Computed values

crystal	space group	system	functional	result
Al2Te3(10-1) slab	Cc, No. 9	-	r2SCAN+rVV10	E_vac − E_CBM (semilocal DFT) 3.76 eV; ionisation potential from a semi-local functional 5.47 eV
ZrTaSi	Pnma	-	DFT (r2SCAN)	atomic volume 18 Å³ per atom
Bi2NiO6	P4_2/mnm, No. 136	-	r2SCAN+rVV10	calculated VBM–CBM gap 0.0 eV
SrNi5As3(113) slab	Cmcm, No. 63	spin-restricted	DFT (r2SCAN)	γ_surf 1.2 J/m²